Simulation summary

B2 CuZn
functional: optB88-vdW//rev-vdW-DF2
remark: not checked against measurements; has imaginary modes
enthalpy of formation at 298 K (harmonic approximation): -0.080 eV atom⁻¹

tetragonal ZrAl3
functional: RPBE//rev-vdW-DF2
enthalpy of formation at 298 K (harmonic approximation): -0.478 eV atom⁻¹